Calculated properties

Cmcm vanadium monoboride (010)/P4mm barium titanate (100) by r2SCAN+rVV10 (remark: this method failed a lab check: work of separation) -> interfacial work of separation 3.30 J m⁻²
Fm3̄m lead sulfide (100)/P4₂/mnm magnesium fluoride (100) by r2SCAN+rVV10 -> interfacial work of separation 0.255 J m⁻², shortest distance across the interface 3.03 Å, interface dipole Δ -0.165 eV
Pnma barium chloride (100)/F4̄3m gallium arsenide (110) heterojunction, fit 3 by r2SCAN+rVV10 with HSE06 band edges -> valence band lineup (BaCl₂ measured from GaAs) -3.95 eV, conduction band lineup (BaCl₂ measured from GaAs) 0.996 eV
gallium nitride channel with an amorphous Ti₀.₈Mg₀.₂O₁.₈ dielectric by r2SCAN with hybrid band edges (remark: a learned potential made the glass; this method failed a lab check: barrier for electrons) -> CBO (Ti₀.₈Mg₀.₂O₁.₈ relative to GaN) 0.724 eV
Pm3̄m strontium titanate (100)/Pm3̄m scandium fluoride (100) by r2SCAN+rVV10 -> interfacial work of separation 1.73 J m⁻², shortest distance across the interface 2.11 Å, interface dipole Δ -3.85 eV
P63/mmc Ti(10-10) on P4/mmm BaNb7O9(001) by r2SCAN+rVV10 -> interfacial work of separation 2.89 J m⁻², shortest distance across the interface 1.98 Å, Φ(Ti) − Φ(BaNb₇O₉) 0.893 eV
C2/m SrBi₂O₄(100)/P3₂21 silica(101̄1) heterojunction, fit 2 by r2SCAN+rVV10 with HSE06 band edges -> valence band lineup (SrBi₂O₄ measured from SiO₂) 1.61 eV, conduction band lineup (SrBi₂O₄ measured from SiO₂) -2.72 eV
P6₃/mmc magnesium(101̄0)/Pm3̄m LaZn(110) by r2SCAN+rVV10 -> interfacial work of separation 1.72 J m⁻², shortest distance across the interface 2.70 Å, Φ(Mg) − Φ(LaZn) 0.488 eV
P6₃/mmc carbon(0001)/P6₃/mmc lithium phosphide (0001) by r2SCAN+rVV10 (remark: this method failed a lab check: work of separation) -> interfacial work of separation 0.339 J m⁻²
I4̄2d silver gallium sulfide (103)/I4̄2d copper indium diselenide (103) by r2SCAN+rVV10 -> interfacial work of separation 1.45 J m⁻², shortest distance across the interface 2.30 Å, interface dipole Δ 0.678 eV
La₂Rh [R3̄m] by r2SCAN meta-GGA -> crystallographic density Dx 6.54 g/cm³, energy relative to competing phases 15 meV per atom, cohesive energy of the solid 5.03 eV atom⁻¹, N(EF) 0.91 per eV per atom
Ibam V6Si5(011) on P4/mmm FePt(100) by r2SCAN+rVV10 -> interfacial work of separation 3.40 J m⁻², shortest distance across the interface 2.32 Å, Φ(V₆Si₅) − Φ(FePt) -0.0399 eV
PbBi₂Te₄/germanium selenide van der Waals heterostructure by r2SCAN+rVV10 (remark: unreliable, as it has next to no gap) -> binding energy Eb 18.2 meV Å⁻², interlayer distance 3.33 Å, interface dipole Δ 0.00191 eV
R3̄ Pd₂₀Te₇(112̄0)/P6₃/mmc hafnium(101̄0) by r2SCAN+rVV10 -> interfacial work of separation 4.21 J m⁻², shortest distance across the interface 2.54 Å, Φ(Pd₂₀Te₇) − Φ(Hf) 0.915 eV
Pm3̄m TbHg(110)/P6/mmm LaGa₂(101̄1) by r2SCAN+rVV10 -> interfacial work of separation 1.89 J m⁻², shortest distance across the interface 2.83 Å, Φ(TbHg) − Φ(LaGa₂) 0.0152 eV
F4̄3m aluminum phosphide (110)/I4̄2d copper indium sulfide (110) heterojunction by r2SCAN+rVV10 with HSE06 band edges -> valence band lineup (AlP measured from CuInS₂) -0.424 eV, conduction band lineup (AlP measured from CuInS₂) 0.653 eV